Compound & Functional & Result \\
\hline
SiF(OH) insertion step at the H$_{3}$Si–OH bond & CCSD(T) (PySCF, basis: def2-TZVPD) & precursor complex binding energy 18.20 kJ/mol \\
insertion channel of the SiHCl + ClH$_{2}$Si-Cl reaction & CCSD(T) (Psi4, basis: def2-TZVPD) & precursor complex binding energy 14.73 kJ/mol \\
AlH insertion step at the H$_{3}$CH$_{2}$Si–NHSiH$_{3}$ bond & CCSD(T) at the basis limit & precursor complex binding energy 43.74 kJ/mol; energy of the insertion transition state relative to the free reactants 43.61 kJ/mol; reaction energy ΔE -154.18 kJ/mol \\
the insertion of Ga(CH3) into H3Si-Cl & CCSD(T) at the basis limit & precursor complex binding energy 10.16 kJ/mol; energy of the insertion transition state relative to the free reactants 45.54 kJ/mol; reaction energy ΔE -112.60 kJ/mol \\